First-principles data

crystal & space group & theory & result \\
\hline
tetragonal Ag2N4H12SO4 & P-421c & r2SCAN+rVV10 & bandgap pressure coefficient αP -15.8 meV/GPa; calculated band-gap deformation potential dE_g/d ln V 0.49 eV; calculated logarithmic volume derivative of the minimum direct bandgap 0.49 eV; bulk modulus 31.1 GPa \\
cubic SnMnSr2O6 & Fm-3m & r2SCAN+U & bandgap pressure coefficient αP 45.6 meV/GPa; calculated band-gap deformation potential dE_g/d ln V -8.01 eV; calculated logarithmic volume derivative of the minimum direct bandgap -8.22 eV; logarithmic derivative of the magnetic moment with respect to volume 0.46; bulk modulus 176 GPa \\